When triclinic C8H6CrO4 (P-1) is calculated with r2SCAN+rVV10, the gap slope with pressure is 28.9 meV/GPa, the computed gap slope with log volume is -0.32 eV, the computed least direct gap slope with log volume is 0.03 eV and the hydrostatic bulk modulus is 11.0 GPa. When hexagonal ThRb2F6 (P-62m) is calculated with r2SCAN, the gap slope with pressure is 61.4 meV/GPa, the computed gap slope with log volume is -2.86 eV, the computed least direct gap slope with log volume is -2.52 eV and the hydrostatic bulk modulus is 46.7 GPa. When triclinic AgCa2BaF8 (P-1) is calculated with r2SCAN, the gap slope with pressure is 12.6 meV/GPa, the computed gap slope with log volume is -0.74 eV, the log moment slope with log volume is 0.09 and the hydrostatic bulk modulus is 58.3 GPa. When orthorhombic LaRbF4 (Pnma) is calculated with r2SCAN, the gap slope with pressure is 50.9 meV/GPa, the computed gap slope with log volume is -2.95 eV, the computed least direct gap slope with log volume is -3.00 eV and the hydrostatic bulk modulus is 58.0 GPa.